Computed values

- Cu in fcc Ir (at the Σ3 (111)[1-10] coherent twin STGB), 1.3 solute atoms per nm²: r²SCAN (remark: this method missed its lab check) minimum segregation energy over all sites, relative to the most stable bulk Ir site (negative if bound) -0.22 eV